Calculated properties

Crystal	System	Functional	Sc-O distance (bond to the leaving group) [Å]	Sc-F distance (new bond) [Å]	Angle between the new bond and the bond to the leaving group [degrees]
intermediate (INT) along the aqueous-phase pathway for Sc–O bond breaking by F⁻ in the ScCl2(H2O)-OSc(OH)2(H2O) cluster model of Sc2O3	3 further explicit waters, etchant at 1 mol/L, a path on which the metal first binds the new group; at this point: with the bond whole and a new group other than water on the metal	B3LYP-D4/C-PCM	2.078	1.942	96